DFT results

CoIr7 (Fm-3m, cubic) by r²SCAN => mean atoms-in-molecules (AIM) charge on Co 0.71 e, mean atoms-in-molecules (AIM) charge on Ir -0.10 e
Ti2Cr4Si5 (Ibam, orthorhombic) by r²SCAN => mean atoms-in-molecules (AIM) charge on Ti 1.33 e, mean atoms-in-molecules (AIM) charge on Cr 0.39 e, mean atoms-in-molecules (AIM) charge on Si -0.85 e
Au5Bi4 (I4/mmm, tetragonal) by r²SCAN => mean atoms-in-molecules (AIM) charge on Au -0.39 e, mean atoms-in-molecules (AIM) charge on Bi 0.49 e
Ba2Ni2Zn (R-3m, rhombohedral) by r²SCAN+rVV10 => barium 5p occupation number per atom 6.0, mean energy of the filled barium 5p states measured from the Fermi level -14.25 eV, nickel 3d occupation number per atom 9.1, mean energy of the filled nickel 3d states measured from the Fermi level -1.70 eV, zinc 3d occupation number per atom 10, mean energy of the filled zinc 3d states measured from the Fermi level -7.22 eV
Ba3Sr3Sb2P4 (P-62m, hexagonal) by r²SCAN+rVV10 => principal EFG component Vzz at the P site 12.1 ×10²¹ V/m², electric field gradient asymmetry η at the phosphorus nucleus 0.00
CaNiIrGe2 (I-4m2) by r²SCAN => principal EFG component Vzz at the Ca site -1.42 ×10²¹ V/m², electric field gradient asymmetry η at the calcium nucleus 0.00, Ca NQCC (absolute value) 1.40 MHz, highest-frequency Ca NQR line 0.301 MHz, principal EFG component Vzz at the Ni site -2.53 ×10²¹ V/m², electric field gradient asymmetry η at the nickel nucleus 0.00
Tl2AgPdF6 (I4/m, tetragonal) by r²SCAN => theoretical band gap in the semiconducting spin channel 1.58 eV
K2ZnO2 (Ibam, orthorhombic) by r²SCAN => potassium 3p occupation number per atom 6.0, K 3p-band center vs. VBM (occupied states) -13.24 eV, zinc 3d occupation number per atom 10, Zn 3d-band center vs. VBM (occupied states) -4.74 eV, oxygen 2p occupation number per atom 5.4, O 2p-band center vs. VBM (occupied states) -1.43 eV
YMo2Ga4 (I4/mmm, tetragonal) by r²SCAN => V/N 16.8 Å^3/atom
DyCuSb2 (P4/nmm) by r²SCAN => Dy-5d N(EF) per eV per Dy atom 0.25, Cu-3d N(EF) per eV per Cu atom 0.095, Sb-5s N(EF) per eV per Sb atom 0.029, Sb-5p N(EF) per eV per Sb atom 0.36
rhombohedral CrCl3 by r²SCAN+U+rVV10 => saturation magnetisation μ_0M_s 0.39 T [experiment: saturation magnetisation 0.39 T (BiI3 type)]
K2ZnTiSe4 (I-4, tetragonal) by r²SCAN+rVV10 shifted to the HSE06 gap => no(589 nm) 2.66, index of refraction for c-polarized light (589 nm) 2.49